Computed values

gaseous Cp⁻, anion of: cyclopentadienyl radical; ωB97M-V//ωB97X-D3(BJ); multiplicity of the electronic ground state: 1
3C-SiC (F-43m) with Sb on 3.7% of the C sites (1.8×10²¹ cm⁻³), periodic array of neutral dopants, at the undoped r2SCAN lattice, no spin-orbit coupling; LAK on r2SCAN geometries (remark: not checked against measurements); ΔEC on doping (host-core aligned): -0.276 eV; Bloch character retained by the conduction band edge: 92 %; CBM weight on Sb: 5.6 %
polar orthorhombic HfO2 (space group Pca2₁), (101) film at -1% biaxial strain, single domain, axis 1 the long one and 3 along the polarization as counted from fluorite; r²SCAN (remark: not checked against measurements); elastic modulus C44: 101 GPa; elastic modulus C55: 99 GPa; elastic modulus C66: 145 GPa
clean Ge(001)-(2×1) surface, εxx = εyy = −3.0%, reaction Si2H6(g) → Si2H5* + H* (dissociative adsorption) at the two atoms of one dimer (bare Ge and bare Ge), 2.41 nm² cell; r2SCAN+rVV10; zero-point energy correction to the activation energy from the adsorbed state: -0.05 eV; ΔZPE of the transition state relative to the separated reactants: -0.03 eV; ΔZPE_ads before reaction: 0.03 eV; ZPE correction to the reaction energy, separated reactants → product: 0.01 eV
acetylacetone (enol) adsorbed on α-cristobalite SiO2(101) with 2.4 OSiMe3 and 2.4 OH per nm², coverage 0.61 per nm², reacted: C6H11O2 (with CH3 from the surface, on Si), 1 O-H bond opened and 1 O-H bond formed; r2SCAN+rVV10 (remark: not checked against measurements; one of several forms of this termination; other products may be lower); reactive adsorption energy relative to the gas-phase molecule (negative = exothermic): -1.41 eV
antipolar Pbca HfO2 co-doped with 12.5% La and 6.25% Ge on the cation sublattice and charge-compensated by 3.12% vacancies on the O sublattice, stress-free, one quasi-random Hf26La4Ge2O62 cell; r2SCAN+rVV10; V per cation: 34.15 Å3
aq. HO2⁻ oxidation of Si(SiH3)2(OH)-GeH3 (Si-Ge bond, cluster model for SiGe), 3 further explicit waters, etchant at 1 mol/L, multistep oxidation; r2SCAN-D4/SMD//B3LYP-D4 (remark: this method missed its lab check; ωB97M-V's barriers for Ge and SiGe are far above those from measured etch rates); Gibbs free energy of activation ΔG‡ at 25 °C for the greatest climb from the reactants or any previously reached minimum: 18.4 kJ mol⁻¹; log10 of the reaction rate per bond in 1/s from the Eyring equation at 25 °C with 1 M etchant: 9.6
dissociation step [Ir(OH)3(H2O)3]⁺ = [Ir(OH)4(H2O)2] + H⁺ (aqueous); ωB97M-V/SMD//B3LYP-D4 with no outer waters and a literature proton hydration energy (remark: this method missed its lab check; the method's mean absolute error on like measurements is 4.1 log units); pKa value at 25 °C: -0.9; standard-state reaction Gibbs free energy (25 °C): -4.9 kJ mol⁻¹
dissociative ionization of gaseous RuOBr3 into RuOBr2 + Br⁺ + 2 e⁻ by electron impact; CCSD(T)//ωB97X-D3(BJ) (remark: not checked against measurements; some of this molecule's thresholds have a large triples correction; a ground state's spin is unsure; spin-contaminated); 0 K thermochemical threshold energy: 13.52 eV
(0001) surface of β-Si3N4 with NH2 and NH coverages of 6.0 and 6.0 nm⁻², Zr atom (bonded to 4 Cl, and to N of the surface) of intact adsorbed ZrCl4, coverage 0.67 per nm²; HSE06 ΔSCF on r2SCAN+rVV10 geometries (remark: not checked against measurements; less sure, as electrons probably drifted into a level that the hole pulls down; less sure for a transition metal in a compound); Zr 3d5/2 BE shift from Zr with 4 bonded Cl neighbors in ZrCl4 vapor: -2.61 eV
V_O near the interface of SiO2 on Si0.5Ge0.5(001), Si0.5Ge0.5 lattice-matched in plane to Si, 0.3 Å into the Si0.5Ge0.5 from interface 1; r²SCAN (remark: one site in one model; shallow levels aren't counted); q (E_VBM ≤ EF ≤ E_CBM, Si0.5Ge0.5): 0.00 e
cubic BP, substitutional W on the B site, charge +1, 2 unpaired electrons, no free-carrier scattering, 1e20 defects/cm³; PBEsol (partly with r2SCAN force constants) + T-matrix and Boltzmann transport (remark: the same calculation in r2SCAN missed its lab check on dopants that give free carriers; leaves out scattering by the defect's spin or reorientation; from a small supercell, whose images affect the defect strongly); average defect scattering rate of 1.5 THz phonons from the force-constant difference alone: 0.19 ns⁻¹; average defect scattering rate of 2 THz phonons from the force-constant difference alone: 0.64 ns⁻¹; average defect scattering rate of 3 THz phonons from the force-constant difference alone: 3.8 ns⁻¹; average defect scattering rate of 4 THz phonons from the force-constant difference alone: 17 ns⁻¹; average defect scattering rate of 6 THz phonons from the force-constant difference alone: 220 ns⁻¹; average defect scattering rate of 8 THz phonons from the force-constant difference alone: 170 ns⁻¹
SiF3I adsorbed on Si-terminated NbSi2(10-12); detailed balance with unit sticking on rev-vdW-DF2 (remark: this method missed its lab check on binding energies); log₁₀ of the desorption rate coefficient in s⁻¹ at 200 °C: 13.0; log₁₀ of the desorption rate coefficient in s⁻¹ at 300 °C: 13.4; log₁₀ of the desorption rate coefficient in s⁻¹ at 400 °C: 13.7
MoCl5(a) → MoCl4(a) + Cl(a) on the Mo(110) surface with a preadsorbed chlorine density of 8.0 atoms/nm², 1.12 nm² cell; harmonic transition-state theory on optB88-vdW//rev-vdW-DF2 (remark: the same calculation in rev-vdW-DF2 missed its lab check on clean surfaces' barriers; the layer rearranges into a higher form than its reference, and a lower one may exist; an adsorbed state may be short-lived; the barrier may be too high, as the path starts above the reactants' lowest state; the barrier may be too low, as DFT didn't follow the whole path); 200 °C forward rate constant, log10(k/s⁻¹): 5.9; 300 °C forward rate constant, log10(k/s⁻¹): 7.0; 400 °C forward rate constant, log10(k/s⁻¹): 7.8; base-10 logarithm of the per-site reverse rate constant in s⁻¹ at 300 °C and unit coverages: 8.7
zinc-blende SiGe, interstitial Zn, an ordered alloy, in its lowest form at each charge; DD-r2SCAN (remark: not checked against measurements); (0/+1) donor level above the valence band: 0.46 eV; d(ET − EV)/dp, +1/0 level: 0 meV/GPa; rate of change with pressure of EC − ET for the (+1/0) level: -17 meV/GPa
SF6 on the bare surface of amorphous InGaZnO4, coverage 0.86 per nm², intact; ωB97M-V//r2SCAN+rVV10 (remark: not checked against measurements; one small patch, and a learned potential made the glass); E_slab+ads − E_slab − E_ads,free: -0.44 eV
SiH3SiH2SiH2* decomposition to SiH2SiH2* and SiH3* over the Si-terminated (210) facet of TiSi (lattice parameters ordered b < c < a); harmonic transition-state theory on optB88-vdW//rev-vdW-DF2 (remark: the same calculation in rev-vdW-DF2 missed its lab check on barriers); base-10 logarithm of the per-site reverse rate constant in s⁻¹ at 300 °C and unit coverages: 6.2
aqueous conversion of [Bi(C2H3N3)(OH)(H2O)4]²⁺ (pentagonal pyramidal, singlet, ligand bound by 1 ring N, protonated at ring N) to [Bi(C2H3N3)(OH)(H2O)5]²⁺ (pentagonal bipyramidal, singlet, ligand bound by 1 ring N, protonated at ring N), balanced by liquid water; ligand, in any protonation state: 1,2,4-triazole; ωB97M-V/SMD//B3LYP-D4 with no outer waters (remark: not checked against measurements); standard Gibbs free energy change at 25 °C: 19.3 kJ mol⁻¹
initially bare NiSi(010), in the setting Pnma, whose b is the shortest axis, after adsorbing 7.1 F per nm², 1.13 nm² cell; r2SCAN+rVV10 (remark: a rebuilt layer, which a real surface needn't reach; from a provisional projection; the starting surface has a lower form); mean ICOHP prior to modification of the retained back-bonds to Ni and Si neighbours, for surface Si later bound to 1 newly introduced F: -2.22 eV; mean back-bond ICOHP after the modification step for surface silicon bearing 1 added F (intact bonds to nickel and silicon only): -2.41 eV
Mo/o-Hf0.5Zr0.5O2/Mo stack in short circuit ((001)-oriented Pca2_1 film, (110)-oriented metal), 8 cation planes thick, ordered alloy, bcc Mo strained to fit the film, abrupt single-domain model, polarization counted from cubic fluorite, with Ta in place of all the outermost cations and 1/2 O added for each outermost cation at its top interface; LDA on r2SCAN+rVV10 geometries (remark: not checked against measurements); difference in average electron barrier height of the two interfaces (polarization up minus down): -0.27 eV; energy of the up-polarized state relative to the down-polarized state: -0.50 J/m2
[In(SO4)2(H2O)4]⁻(aq), octahedral, singlet, ligand bound by 2 sulfuryl O; ligand, in any protonation state: sulfate; ωB97M-V/SMD//B3LYP-D4 with no outer waters; HOMO energy: -10.137 eV; E_LUMO (possibly a diffuse state): 0.233 eV; ΔG_solv (implicit solvent): -451.1 kJ mol⁻¹; μ (center-of-mass origin): 22.13 D
adsorbed C6H6 on Si-terminated Mo3Si(110); detailed balance with unit sticking on r2SCAN+rVV10//rev-vdW-DF2 (remark: the same calculation in rev-vdW-DF2 missed its lab check on binding energies); log₁₀ of the desorption rate coefficient in s⁻¹ at 200 °C: 9.6; log₁₀ of the desorption rate coefficient in s⁻¹ at 300 °C: 10.5; log₁₀ of the desorption rate coefficient in s⁻¹ at 400 °C: 11.1
the gas-phase dissociative electron attachment e⁻ + FeI(CO)4 → Fe(CO)4 + I⁻; ωB97M-V//ωB97X-D3(BJ) (remark: not checked against measurements; a ground state's spin is unsure); 0 K thermochemical threshold energy: -0.75 eV
acetic acid adsorbed on hydroxylated wurtzite ZnO(10-10), with 3.0 terminal OH, 3.0 bridging OH and 3.0 H2O per nm², coverage 0.75 per nm², intact; r2SCAN+rVV10 (remark: at best metastable, as a reacted form is lower in r2SCAN+rVV10); energy cost of deforming the surface to its adsorbed geometry: 0.50 eV; energy cost of distorting the adsorbate from its free geometry to its adsorbed geometry: 0.20 eV; E_int between the deformed adsorbate and surface: -1.59 eV; non-local van der Waals contribution to the adsorption energy: -0.22 eV